First-principles data

1. LiMg₁₄Ni₄TcO₂₀ (P2₁/m, #11), (001) face, on: cation: r2SCAN+U adsorption energy of CO on a metal or metalloid ion -1.59 eV, adsorption energy of H2O on a metal or metalloid ion -0.68 eV, adsorption energy of CO on a metal or metalloid ion less that of H2O -0.91 eV
2. CeTe₂I₂ (C2/m, #12), (111) face: r2SCAN+rVV10 surface energy 0.2 J/m2
3. BiNiO₄ (I4₁md, #109): r2SCAN density 7.89 g/cm³, energy above competing phases 98 meV/atom, cohesive energy 3.95 eV/atom, states at Fermi level 0.01 per eV per atom
4. MnTi₂O₅ (Cmcm, #63): r2SCAN shear modulus 66 GPa, Young's modulus 176 GPa
5. Ba₂PdO₃ (Immm, #71), (001) face: r2SCAN+rVV10 surface energy 0.7 J/m2
6. B₂AsPS₆ (R3, #146): HSE06 calculated band gap 3.2 eV
7. pseudobrookite Sc₂TiO₅: r2SCAN+rVV10 shear modulus 69 GPa, Young's modulus 184 GPa
8. MgCdS₂ (P4₁2₁2, #92): HSE06 calculated band gap 3.4 eV
9. TaW4 (I4/m): OFR2 magnetic moment 0.0 μB/atom
10. Rb₂MgO₂ (I4̄2d, #122): HSE06 calculated band gap 3.2 eV
11. Zr2Fe3Ni (P1): r2SCAN formation energy -0.2 eV/atom
12. LaRhSe3 (Pnma): r2SCAN+rVV10 magnetic moment 0.0 μB/atom